Simulation summary

| compound | space group | system | method | remark | result |
|---|---|---|---|---|---|
| InNi2Y | P6_3/mmc | - | r2SCAN | - | mean density of states in a window of roughly ±0.2 eV centred on EF 0.674 states/eV per atom |
| VHf6As2 | P31m | point defect Nb_Hf (12-fold site), 1 in 18 | r2SCAN | - | substitutional energy -0.09 eV |
| Au3In | Fm-3m | - | PET-OMAD-S (machine-learned potential) | - | formation enthalpy -0.09 eV per atom |
| Al3Cu2Ag3 (11-20) surface | P3m1 | 4.3 Å film | HSE06 | - | calculated Eg 0.00 eV |
| ZnHg3CdSe5 | Imm2 | - | PET-MAD-S 1.6 (machine-learned potential) | - | B0 49 GPa |
| ordered In0.4Al0.6P | Cm | neutral point defect v_P (site 3 of 5), 30-atom cell | PBEsol | doubtful | M_tot per cell 0.210 Bohr magnetons; highest spin moment of any atom 0.012 Bohr magnetons |
| RhNbZr2 | P4/mmm | - | r2SCAN+rVV10 | - | mean density of states in a window of roughly ±0.4 eV centred on EF 0.934 states/eV per atom |
| Mg2Sc2MnS6 | C2/m | (110) surface, 10.4 Å film | HSE06 | - | surface energy 0.75 J/m2 |
| Al2Cr | Cmcm | neutral point defect v_Cr, 48-atom cell | BEEF-vdW | - | mean density of states in a window of roughly ±0.4 eV centred on EF 0.480 states/eV per atom; electron spin polarization in an energy window around EF -4.14 %; M_tot per cell 2.465 Bohr magnetons; highest spin moment of any atom 2.043 Bohr magnetons |
| AlTa (10-10) surface | P6_3/mmc | 12.6 Å film | HSE06 | - | vacuum work function 4.42 eV |
| Ga2BaGe2 (100) surface | I4/mmm | 4.5 Å film | HSE12s | - | vacuum work function 3.59 eV |
| Ti2Hf3S4Se6 | - | neutral point defect v_Ti (next to 4 S and 2 Se) in a sheet, 30-atom cell, from the pure elements | PBEsol | doubtful: the cell, or its vacuum, may be too small for this result | formation enthalpy 5.60 eV |
| corundum-type V2O3 | R-3c | Li substituting for V, 1 in 16 | r2SCAN | - | substitutional energy 0.02 eV |
| Cu6TaTi2 | P6/mmm | - | r2SCAN+SOC | - | mean density of states in a window of roughly ±0.4 eV centred on EF 0.515 states/eV per atom |
| ordered Zr0.5Ti1.5Ru | P4/mmm | point defect W_Ti (13-fold site), 1 in 12 | r2SCAN | - | mean density of states in a window of roughly ±0.4 eV centred on EF 0.694 states/eV per atom |
| TiHf2Se2Te4 | C2/m | two-dimensional crystal, 1 layer | HSE06+D3(BJ) | - | calculated Eg 0.00 eV |
| Sn6Au2NiPd6 | P3m1 | - | HSE06 | - | mean density of states in a window of roughly ±0.4 eV centred on EF 0.293 states/eV per atom |
| Ba2TbSbO6 | Fm-3m | - | HSE06 | - | highest spin moment of any atom 5.882 Bohr magnetons |
| Pd3YBa2Sb4 | C222 | point defect Li_Pd (4-fold site), 1 in 9 | HSE06 | - | mean density of states in a window of roughly ±0.4 eV centred on EF 0.233 states/eV per atom |
| PdBa2Se | R-3m | neutral point defect v_Ba, 28-atom cell | r2SCAN | - | highest spin moment of any atom 0.195 Bohr magnetons |
| iodine(I) chloride (ICl) | Cm | neutral point defect v_Cl (1-fold site), 32-atom cell | LDA | - | calculated largest energy gap near the Fermi level 1.165 eV; calculated energy separation between the highest filled and lowest empty states 0.026 eV |
| CoFe3Nb2 | R-3m | point defect Ru_Fe, 1 in 12 | HSE06 | doubtful | substitutional energy -0.70 eV |
| SnCuHf | P6_3mc | point defect Zr_Hf, 1 in 12 | r2SCAN | - | mean density of states in a window of roughly ±0.4 eV centred on EF 0.343 states/eV per atom |
| Hf3TaAl2C2 | P3m1 | neutral C interstitial, 32-atom cell | SCAN | - | mean density of states in a window of roughly ±0.4 eV centred on EF 0.318 states/eV per atom |